Calculated properties

Within ωB97X-D3(BJ), the reactant complex for the gas-phase reaction of Si(CH₃)₃(OCH₃) with Si(NH₂)(OSiH₃)₃ to give Si(CH₃)₃(NHSi(OSiH₃)₃) and CH₃OH (singlet; second reactant: a molecular model of an amino group on oxide; surface modeled: silicon oxynitride) is found to have a distance between the H and O atoms that become bonded in the reaction of 2.05 Å and a MBO(H–O) for the bond formed during the reaction of 0.04.
Within rev-vdW-DF2//r2SCAN+rVV10, the reaction [C2H5O]* + MoO2Cl2 → Cl* + [C2H5O]MoO2Cl* at a full inhibitor layer of ethanol (bound by EtOH → C2H5O* + ½ H2; 5.4 per nm²), less one molecule per cell, on clean (0001) facet of Co (supercell area of 1.47 nm²) (remark: not checked against measurements; the reference layer relaxed to a lower form) is found to have a reaction energy from the separated reactants to the adsorbed products of -2.42 eV and an overall reaction energy, separated reactants to separated products of -0.62 eV.
Within ωB97X-D3(BJ), the gas-phase addition of SiH₄ to WOCl₄ to form WH(SiH₃O)Cl₄ is found to have an internuclear distance R(Si-H) of the ruptured bond in the reaction product of 4.54 Å, a Mayer bond order of the broken Si-H bond in the product of 0.00, a r_W–H (new bond, product geometry) of 1.67 Å, a Mayer bond order of the new W-H bond in the product of 0.91, a r_Si–O (new bond, product geometry) of 1.70 Å and a Mayer bond order of the new Si-O bond in the product of 0.89.
Argon at an interstitial site in cubic molybdenum (Im3̄m) (at 1 bar Ar, assuming no compound formation) was studied in RPBE on rescaled r2SCAN geometries (remark: not checked against measurements), where its log₁₀ solubility of Ar (Ar/host atomic ratio) at 100 °C equals -180.9, its log₁₀ solubility of Ar (Ar/host atomic ratio) at 400 °C equals -103.2 and its log₁₀ solubility of Ar (Ar/host atomic ratio) at 800 °C equals -67.2.
Zirconium-site tungsten in baddeleyite (zirconium dioxide) (spin-polarized, total moment 1 μB at charge state +1 and 2 μB at charge state 0) was studied in HISS (remark: from an extrapolated curve; such barriers missed their lab check, and real ones can be far lower), where its classical electron trapping barrier from configuration-coordinate potential energy curves, defect charge +1 before capture equals 0.30 eV.
Within r2SCAN+rVV10 on rescaled r2SCAN geometries, F bound to a monovacancy in cubic copper (Fm3̄m) (F coordinated by 12 Cu, vacancy formation energy included, F from HF releasing H₂) (remark: not checked against measurements; it has a very soft mode at the vacancy, so its vibrations are rough) is found to have a ZPE-corrected solution energy (ZPE from r2SCAN) of 1.99 eV.
Within DFT-PBEsol, wurtzite AlN with Be on 4.17% of the cation sites and Sn on 4.17% of the cation sites (stress-free, one quasi-random Al44Be2Sn2N48 cell) (remark: the same calculation in r2SCAN+rVV10 missed its lab check) is found to have a squared thickness-mode coupling factor k_t² of 7.3 %.
Within DD-PBE0 on HSE06 geometries, titanium-site copper in rutile titanium dioxide (charge +2, spin 5/2, about C1 symmetry, nucleus: Cu with 6 O at 1.95 to 1.97 Å, part of the defect and with the most spin) (remark: a lower, rearranged state exists) is found to have a N↑ − N↓ in the atom's Voronoi cell of 1.036 electrons.
A gallium-vacancy complex in diamond cubic silicon (Fd3̄m) (charge 0, spin 1/2, about Cs symmetry, nucleus: Si with 4 Si at 2.36 Å, 5.92 Å from the atom with the most spin) was studied in hybrid DFT (HSE06), where its N↑ − N↓ in the atom's Voronoi cell equals 0.013 electrons, its integrated s spin density inside the atomic PAW sphere equals 0.001 electrons and its p-orbital spin population in the atom's PAW sphere equals 0.004 electrons.
Within r2SCAN+rVV10, the reaction Ru(EtCp)2 → C14H17Ru* + H* (by C-H scission; Ru(EtCp)2 = bis(ethylcyclopentadienyl)ruthenium) at a full inhibitor layer of butylphosphonic acid (bound by BuPO3H2 → PC4H10O3* + ½ H2; 5.7 per nm²), less one molecule per cell, on clean (0001) facet of Ru (supercell area of 1.57 nm²) (remark: not checked against measurements; the reference layer relaxed to a lower form) is found to have a TS energy relative to separated reactants of 1.45 eV, a reaction barrier from the adsorbed state of 2.15 eV, a transition-state destabilization by the inhibitor (positive if raised), inhibited minus uninhibited surface at their respective best sites of 3.74 eV and a reaction energy from the separated reactants to the adsorbed products of 1.35 eV.
Within DFT (r2SCAN), germanium-doped ZrO₂, monoclinic P21/c polymorph, 6.25% cation-site doping (on a (001) polar-phase template at -2% epitaxial strain, in its own energetically favored orientation, one Zr₃₀Ge₂O₆₄ quasirandom configuration) (remark: not checked against measurements) is found to have an energy relative to the polar o-phase (Pca2_1) film of -39.9 meV per formula unit.
Within hybrid DFT (HSE06), tungsten at an interstitial site in wurtzite gallium nitride (P6₃mc) (spin-polarized, total moment 1 μB at charge state +1 and 0 μB at charge state 0) (remark: the same atoms are lower as another defect) is found to have a total mass-weighted distortion ΔQ (+1/0) of 2.34 amu^½ Å and a peak atomic displacement for the +1/0 charge-state pair of 0.10 Å.
Within HSE06+rVV10 on r2SCAN+rVV10 geometries, single K atom on freestanding 1H-MoTe₂ monolayer with an Te divacancy formed by removing the top and bottom Te atoms of one column (remark: the same calculation in r2SCAN+rVV10 missed its lab check) is found to have a binding energy at the global-minimum site with respect to the free atom, positive if bound of 2.62 eV and a relative energy of the deepest site (zero: adatom on pristine sheet) of -1.06 eV.
the gas-phase reaction PEt → P + Et was studied in ωB97M-V//PBE0-D3(BJ), where its bond dissociation enthalpy at 298 K equals 261.8 kJ/mol, its ΔG_rxn at 298 K and 1 bar equals 222 kJ/mol, its ΔG_rxn at 500 K and 1 bar equals 196 kJ/mol and its ΔG_rxn at 700 K and 1 bar equals 169 kJ/mol.
Within DFT-PBEsol, a complex of a lanthanum vacancy and lanthanum-site magnesium in hexagonal lanthana (P3̄m1) (at the lowest point of the migration energy curve) (remark: the pair may not be bound; a rival form or path lies close; not checked against measurements) is found to have a defect relaxation volume in charge state -4 at EF = E_VBM of 4.3 Å3 and an Ω_rel for q = -4 with EF at the conduction-band minimum of 3.0 Å3.
Within DD-r2SCAN + one-dimensional multiphonon theory with HSE06 coupling, a complex of hydrogen at an interstitial site and zinc-site lithium in monoclinic IGZO (P2/m) (ordered-cation model, N↑ − N↓ equivalent to 1 μB at q = +1 and 0 μB at q = 0) (remark: from an extrapolated curve; such values missed their lab check badly, and real capture can be far faster) is found to have a hole-capture cross section of the 0 charge state at 300 K, direct multiphonon process of 9.8e-15 cm².